[PBEsol] SnAl4SiO10 (Amm2, orthorhombic): E_f = -2.70 eV/atom
[PET-OMat-S (machine-learned potential)] Bi2CoFeCa (I-4m2, tetragonal): E_f = 0.07 eV/atom